DFT results

We ran r2SCAN+U on MnHfSnO6 (P42nm) and found that its hole mass (in the ab plane) is 1.8 m_e and its hole mass (along c) is 2.0 m_e.
We ran r²SCAN on SrMg9Zn3 (C2/m) and found that its unscreened plasma energy of free electrons is 4.83 eV, its least unscreened plasma energy over polarisations is 4.31 eV, its lowest plasmon is 10.99 eV, its plasmonic quality −ε1/ε2 at 633 nm is 1.3, its sunlight absorbed by an opaque piece is 19 % and its daylight through a 10 nm film is 21 %.
When Cs3Ag3Sb2 (R-3m) is calculated with r2SCAN+rVV10, the electrons per atom (filled shells, Sb 5p) is 4.4 and the band centre from the valence band top (filled shells, Sb 5p) is -1.05 eV.
When Y2CoTiO6 (P21/c) is calculated with r2SCAN+U shifted to the HSE06 gap, the refractive index at long wavelengths is 2.15, the electronic permittivity is 4.61, the refractive index at 589 nm is 2.21, the birefringence at long wavelengths is 0.059, the birefringence at 589 nm is 0.070 and the Abbe number is 25.
We ran r2SCAN+U on CrWO4 (Cmmm) and found that its bulk modulus is 245 GPa.
We ran r²SCAN on LiSrP3O9 (P-1) and found that its mean Bader charge (Li) is 0.92 e, its mean Bader charge (Sr) is 1.72 e, its mean Bader charge (P) is 3.87 e and its mean Bader charge (O) is -1.58 e.
We ran r²SCAN on CuInS2 (R3m) and found that its distance to the next valence band is 0.00 eV.
We ran r²SCAN on K2HgCl4·H2O (Pbam) and found that its gap slope with pressure is -87.4 meV/GPa, its computed gap slope with log volume is 1.59 eV, its computed least direct gap slope with log volume is 1.59 eV and its hydrostatic bulk modulus is 18.2 GPa.